PdAu5Ag4 (space group Cmmm) by r2SCAN meta-GGA (remark: doubtful: two programs disagree under PBEsol) -> density 14.79 g/cc
SnPb4S5 (space group R-3m) by r2SCAN meta-GGA -> density 7.009 g/cc, average nearest-neighbor distance 2.965 Å, length of lattice vector a 4.203 Å, c lattice constant 51.48 Å, average of the 6 shortest interatomic distances from the Sn site 2.924 Å
monoclinic In$_3$Ga$_3$Al$_4$P$_6$Bi$_4$ (space group Cm, #8) by r2SCAN meta-GGA -> density 5.321 g/cc, average nearest-neighbor distance 2.496 Å, length of lattice vector a 34.63 Å, unit cell dimension b 4.198 Å, c lattice constant 7.245 Å, interaxial angle β in the conventional cell 93.97 deg
tetragonal HfW$_2$N (space group P4/nmm, #129) by DFT (PBEsol) -> density 17.00 g/cc, average nearest-neighbor distance 2.314 Å, length of lattice vector a 3.170 Å, c lattice constant 10.89 Å, d$_{avg}$ (W site to first-shell neighbours) 2.663 Å
hexagonal Lu$_5$Sb$_3$S (space group P6$_3$/mcm, #193) by r2SCAN meta-GGA -> density 9.960 g/cc, average nearest-neighbor distance 2.922 Å, length of lattice vector a 8.767 Å, c lattice constant 6.374 Å, d$_{avg}$ (Lu site to first-shell neighbours) 3.030 Å
hexagonal Ti$_4$InC$_2$O (space group P$\bar{6}$m2, #187) by r2SCAN meta-GGA -> density 5.789 g/cc, average nearest-neighbor distance 2.234 Å, length of lattice vector a 3.058 Å, c lattice constant 12.27 Å, average of the 12 shortest interatomic distances from the In site 3.034 Å
orthorhombic MnIr$_5$ (space group Cmmm, #65) by DFT (PBEsol) -> density 20.58 g/cc, average nearest-neighbor distance 2.664 Å, length of lattice vector a 3.800 Å, unit cell dimension b 11.37 Å, c lattice constant 3.797 Å, average of the 12 shortest interatomic distances from the Ir site 2.686 Å
In4PAsSb2 (space group Ama2) by r2SCAN meta-GGA -> density 5.410 g/cc, average nearest-neighbor distance 2.657 Å, length of lattice vector a 8.885 Å, unit cell dimension b 8.903 Å, c lattice constant 12.55 Å
Rh3Cu5 (space group I-4m2) by DFT (PBEsol) -> density 10.58 g/cc, average nearest-neighbor distance 2.562 Å, length of lattice vector a 3.651 Å, c lattice constant 14.75 Å, average of the 12 shortest interatomic distances from the Cu site 2.588 Å
orthorhombic Ti$_2$Pt$_3$ (space group Cmcm, #63) by r2SCAN meta-GGA -> density 14.47 g/cc, average nearest-neighbor distance 2.640 Å, length of lattice vector a 14.20 Å, unit cell dimension b 4.751 Å, c lattice constant 4.634 Å, average of the 12 shortest interatomic distances from the Pt site 2.818 Å
trigonal GeSc$_4$STe$_6$ (space group P$\bar{3}$m1, #164) by r2SCAN+rVV10 -> density 5.199 g/cc, average nearest-neighbor distance 2.851 Å, length of lattice vector a 4.060 Å, c lattice constant 23.50 Å, average of the 6 shortest interatomic distances from the Sc site 2.880 Å
rhombohedral Pt$_6$Te$_5$S (space group R32, #155) by DFT (PBEsol) -> density 12.36 g/cc, average nearest-neighbor distance 2.725 Å, length of lattice vector a 7.192 Å, c lattice constant 16.57 Å, average of the 8 shortest interatomic distances from the Pt site 2.766 Å
Mg5S3Se2 (space group Cm) by r2SCAN meta-GGA -> density 2.604 g/cc, average nearest-neighbor distance 2.473 Å, length of lattice vector a 13.52 Å, unit cell dimension b 4.079 Å, c lattice constant 9.993 Å, interaxial angle β in the conventional cell 119.6 deg
hexagonal SrCu$_3$Al$_2$ (space group P6/mmm, #191) by r2SCAN meta-GGA -> density 5.390 g/cc, average nearest-neighbor distance 2.639 Å, length of lattice vector a 5.448 Å, c lattice constant 3.982 Å, average of the 8 shortest interatomic distances from the Cu site 2.631 Å
GeSnPAs (space group I212121) by DFT (PBEsol) -> density 5.380 g/cc, average nearest-neighbor distance 2.477 Å, length of lattice vector a 6.642 Å, unit cell dimension b 6.799 Å, c lattice constant 8.126 Å, average of the 4 shortest interatomic distances from the Ge site 2.400 Å
Ga2CO (space group R-3m) by r2SCAN meta-GGA -> density 6.298 g/cc, average nearest-neighbor distance 2.033 Å, length of lattice vector a 3.160 Å, c lattice constant 30.64 Å, d$_{avg}$ (Ga site to first-shell neighbours) 2.098 Å
monoclinic K$_2$TlInSb$_2$ (space group Cm, #8) by HSE06 hybrid DFT -> density 4.727 g/cc, average nearest-neighbor distance 3.099 Å, length of lattice vector a 11.75 Å, unit cell dimension b 4.704 Å, c lattice constant 8.277 Å, interaxial angle β in the conventional cell 100.2 deg
Co2Fe3Ni2 (space group R3m) by DFT (PBEsol) -> density 9.192 g/cc, average nearest-neighbor distance 2.435 Å, length of lattice vector a 2.448 Å, c lattice constant 42.07 Å, average of the 12 shortest interatomic distances from the Fe site 2.445 Å
rhombohedral GaBP$_2$ (space group R3m, #160) by r2SCAN meta-GGA -> density 3.744 g/cc, average nearest-neighbor distance 2.090 Å, length of lattice vector a 3.529 Å, c lattice constant 35.16 Å, d$_{avg}$ (P site to first-shell neighbours) 2.162 Å
monoclinic TaWS$_2$Se$_2$ (space group Pm, #6) by r2SCAN+D3(BJ) -> density 8.110 g/cc, average nearest-neighbor distance 2.472 Å, length of lattice vector a 5.738 Å, unit cell dimension b 3.305 Å, c lattice constant 12.67 Å, interaxial angle β in the conventional cell 90.50 deg
La2CuSi2 (space group C2/m) by DFT (PBEsol) -> density 6.030 g/cc, average nearest-neighbor distance 2.678 Å, length of lattice vector a 11.03 Å, unit cell dimension b 4.201 Å, c lattice constant 10.76 Å, interaxial angle β in the conventional cell 118.6 deg
orthorhombic ordered GeS$_{0.6}$Se$_{0.4}$ (space group Immm, #71) by DFT (PBEsol) -> density 5.122 g/cc, average nearest-neighbor distance 2.683 Å, length of lattice vector a 3.835 Å, unit cell dimension b 5.438 Å, c lattice constant 19.19 Å, average of the 6 shortest interatomic distances from the Ge site 2.715 Å
BaSrRhSn (space group R3m) by r2SCAN meta-GGA -> density 4.659 g/cc, average nearest-neighbor distance 3.020 Å, length of lattice vector a 4.601 Å, average of the 3 shortest interatomic distances from the Sn site 2.658 Å
hexagonal Ta$_4$CdC$_3$ (space group P6$_3$/mmc, #194) by r2SCAN meta-GGA -> density 13.58 g/cc, average nearest-neighbor distance 2.298 Å, length of lattice vector a 3.136 Å, c lattice constant 25.06 Å, d$_{avg}$ (Ta site to first-shell neighbours) 2.211 Å